Calculated properties

[PBE] Zn2GeSiN4 in P2_1, +1.5% biaxial strain in the (100) plane: energy relative to the unstrained cell = 5.539 meV/atom, mean in-plane stress, positive in tension = 5.349 GPa
[PBE] Pb4SnSe5 in I4/mmm, +2.4% biaxial strain in the (001) plane, other dimensions held: energy relative to the unstrained cell = 12.68 meV/atom, mean in-plane stress, positive in tension = 2.634 GPa
[LDA] La2PbSnO6 in R-3, +1% biaxial strain in the (0001) plane: energy relative to the unstrained cell = 2.766 meV/atom, mean in-plane stress, positive in tension = 2.895 GPa
[PBE] Zn3InGaO6 in R3m, +3% uniaxial strain along [0001]: energy relative to the unstrained cell = 5.527 meV/atom, uniaxial stress, positive in tension = 5.164 GPa
[PBEsol] PtNiSi in F-43m, +3% biaxial strain in the (110) plane (remark: doubtful): energy relative to the unstrained cell = 14.68 meV/atom
[MACE-MPA-0 (machine-learned potential)] Mg2SnGeO6 in R3, -1% biaxial strain in the (11-20) plane: energy relative to the unstrained cell = 2.202 meV/atom, mean in-plane stress, positive in tension = -3.360 GPa
[EAM (force field)] D022 tantalum trialuminide, +2% uniaxial strain along [001]: energy relative to the unstrained cell = 1.088 meV/atom, uniaxial stress, positive in tension = 1.102 GPa
[GFN1-xTB (tight binding)] SnSi3 in P3m1, +1.6% uniaxial strain along [11-20]: energy relative to the unstrained cell = 1.662 meV/atom, uniaxial stress, positive in tension = 1.396 GPa
[MACE-MPA-0 (machine-learned potential)] Cd5HgS6 in P3m1, +1.12% shear strain between [0001] and [11-20]: energy relative to the unstrained cell = 0.133 meV/atom, shear stress = 0.143 GPa
[MACE-MPA-0 (machine-learned potential)] manganese orthotellurate in R-3, +1% biaxial strain in the (0001) plane (remark: not the ground state): energy relative to the unstrained cell = 1.574 meV/atom, mean in-plane stress, positive in tension = 1.966 GPa
[PET-MAD-S 1.6 (machine-learned potential)] Pt3Al7 in Im-3m, -3% biaxial strain in the (110) plane: energy relative to the unstrained cell = 18.92 meV/atom, mean in-plane stress, positive in tension = -6.240 GPa
[PBEsol] MgHgS2 in P-4m2, -1.2% biaxial strain in the (001) plane: energy relative to the unstrained cell = 1.049 meV/atom, mean in-plane stress, positive in tension = -0.573 GPa
[PBE] Nb3WO8 in C2/m, -0.75% uniaxial strain along [010]: energy relative to the unstrained cell = 0.399 meV/atom, uniaxial stress, positive in tension = -2.192 GPa
[PET-OMat-S (machine-learned potential)] Ni2Cu3 in C2/m, +2.4% biaxial strain in the (001) plane, other dimensions held: energy relative to the unstrained cell = 14.49 meV/atom, mean in-plane stress, positive in tension = 8.082 GPa
[PET-OMat-S (machine-learned potential)] hexagonal Mg2Ni in P6222, +2.4% biaxial strain in the (11-20) plane: energy relative to the unstrained cell = 7.287 meV/atom, mean in-plane stress, positive in tension = 2.778 GPa
[PET-OMat-S+D3(BJ) (machine-learned potential)] In3GaSe4 in P3m1, -2% biaxial strain in the (0001) plane: energy relative to the unstrained cell = 6.193 meV/atom, mean in-plane stress, positive in tension = -1.829 GPa
[PBE] InGaPAs in P3m1, +1.8% shear strain between [1-100] and [11-20]: energy relative to the unstrained cell = 0.733 meV/atom, shear stress = 0.548 GPa
[r2SCAN+rVV10] Ge7Sn in P3m1, +2% biaxial strain in the (0001) plane: energy relative to the unstrained cell = 9.482 meV/atom, mean in-plane stress, positive in tension = 3.018 GPa
[PET-MAD-S 1.6 (machine-learned potential)] HZO, freestanding sheet, +1% uniaxial strain in its plane, at right angles to a shortest lattice vector: energy relative to the unstrained cell = 1.491 meV/atom, uniaxial stress, positive in tension = 1.554 N/m
[PBEsol] In4GaP3Sb2 in R3m, +1.5% biaxial strain in the (0001) plane, other dimensions held: energy relative to the unstrained cell = 4.685 meV/atom, mean in-plane stress, positive in tension = 1.781 GPa
[MACE-MPA-0 (machine-learned potential)] Ni3Au3Sn2 in R-3m, +1% biaxial strain in the (10-10) plane: energy relative to the unstrained cell = 0.868 meV/atom, mean in-plane stress, positive in tension = 0.857 GPa
[PET-MAD-S 1.6 (machine-learned potential)] cadmium fluoride in P4_2/mnm, +2.4% biaxial strain in the (001) plane, other dimensions held: energy relative to the unstrained cell = 8.593 meV/atom, mean in-plane stress, positive in tension = 3.542 GPa
[r2SCAN] VFe2Al in Fm-3m, -4.5% uniaxial strain along [001]: energy relative to the unstrained cell = 32.16 meV/atom, uniaxial stress, positive in tension = -20.92 GPa
[PET-OMat-S+D3(BJ) (machine-learned potential)] KNaNiF4 in I4mm, +1% uniaxial strain along [110]: energy relative to the unstrained cell = 0.287 meV/atom, uniaxial stress, positive in tension = 0.641 GPa